Computed values

We ran HSE06 on a Na$_\text{Mg}$ center in ordered Mg$_{0.125}$Zn$_{0.875}$Se (space group F-43m, #216) (ordered structure, atoms exchanged with the bulk elements) (remark: a lower state may be missing; not checked against measurements) and found that its defect formation energy at mid-gap is 1.72 eV, its thermodynamically stable charge state at E$_{F}$ = E$_{VBM}$ + E$_{g}$/2 is -1 e and its formation energy (charge -1, Fermi level at VBM) is 2.97 eV.
When Pb on Mg's site in MgAl2O4 spinel (space group Fd-3m) (with the pure elements as reservoirs) is calculated with rev-vdW-DF2 with HSE06 band edges (remark: not checked against measurements), the defect formation energy at mid-gap is 6.65 eV and the thermodynamically stable charge state at E$_{F}$ = E$_{VBM}$ + E$_{g}$/2 is 0.00 e.